Simulation summary

According to r2SCAN, the H–Pt complex (H_i–Pt_Si) in Si-I (charge state -1) (remark: such values missed their lab check; the ground state's spin is unsure; one k-point can split like atoms by about 0.3 eV; the frozen core may make Si's shifts 10 to 20% too large) has a silicon 2p initial-state core-level shift (CLS) in binding energy with respect to the pristine crystal, for the one atom with the lower value among 2 inequivalent types 3.8 Å from the center of the defect of -0.27 eV, an initial-state Si 2p core-level binding energy shift relative to the pristine crystal for an atom 3.8 Å from the defect center (higher value of 2 inequivalent site types at that distance) of -0.15 eV, a mean Si 2p BE shift vs. defect-free bulk in the initial-state approximation (2 atoms 3.9 Å from the defect centre, lower-valued of 2 groups at this distance) of -0.39 eV, an initial-state Si 2p core-level binding energy shift relative to the pristine crystal for an atom 3.9 Å from the defect center (higher value of 2 inequivalent site types at that distance) of -0.16 eV, a ΔEB(Si 2p) relative to the perfect crystal (initial state, mean of 2 atoms 4.2 Å from the defect centre) of -0.41 eV and an initial-state Si 2p core-level binding energy shift relative to the pristine crystal for an atom 4.7 Å from the defect center of -0.43 eV.